Simulation summary

When Al₂Ga₂AsP₃ [Fmm2] is calculated with DFT (r2SCAN), the G_H is 52.24 GPa, the aggregate Young's modulus Y (VRH) is 130.1 GPa, the excess enthalpy over a mechanical mixture of P4̄m2 GaAlAs₂ and P4̄m2 GaAlP₂ is 3.706 meV/atom, the VRH Poisson's ratio is 0.245, the empirically estimated Vickers hardness is 7.889 GPa and the polycrystalline P-wave velocity is 6.584 km s⁻¹.
We ran rev-vdW-DF2 on substitutional antimony on the tungsten site (Sb_W) (site 2 of 2) in MoW₃Se₈ [P6̄m2] (1 in every 9 substituted) and found that its unit-cell edge length a is 3.355 Å, its c-axis length is 26.01 Å, its average distance from the impurity site to the 6 nearest atoms is 2.749 Å and its relative change in volume per atom is 2.638 %.